compound & space group & case & theory & result \\
\hline
HfZr3Mo2Si4 & Amm2 & (001) in-plane biaxial strain of -1% & HSE12 & density of states within about 0.2 eV of the Fermi level 0.230 states/eV per atom; energy relative to the unstrained cell 3.926 meV/atom; mean in-plane stress, positive in tension -3.800 GPa \\
PbSi3C2Ge2 & P-4m2 & - & PBEsol & density of states within about 0.2 eV of the Fermi level 0.178 states/eV per atom \\